First-principles data

Formula; Space group; Functional; net spin moment [μB per atom]
BaMo3Te3; #176; r²SCAN+rVV10; 0.00
YC4; #63; r²SCAN; 0.00
SrGaF; Cmcm; r²SCAN; 0.00
LiAlH4; #82; r²SCAN; 0.00
TlBi2; #191; r²SCAN; 0.00
Mg3PbS; Pm-3m; r²SCAN+rVV10; 0.00
LiPt2Cd; #225; r²SCAN; 0.00
NaBa4TlN2; #38; r²SCAN+rVV10; 0.00